Simulation summary

- aqueous conversion of [Ti(C2H3O2)(H2O)5]²⁺ (pentagonal bipyramidal, doublet, ligand bound by 2 carboxyl O) to [Ti(C2H3O2)(H2O)5]²⁺ (octahedral, doublet, ligand bound by 1 carboxyl O), ligand, in any protonation state: acetate: PBE0-D3(BJ)/SMD//B3LYP-D4 with no outer waters (remark: not checked against measurements) standard Gibbs energy change at 25 °C -6.0 kJ/mol
- ZrO2, orthorhombic Pbca, antipolar, V_O site fraction 1.56%, uncompensated, epitaxially constrained to the polar phase's -2% biaxially strained (111) plane, in its own most stable orientation, Zr32O63 cell: HSE06 on r2SCAN+rVV10 geometries (remark: not checked against measurements) calculated band gap (counting any defect levels) 2.40 eV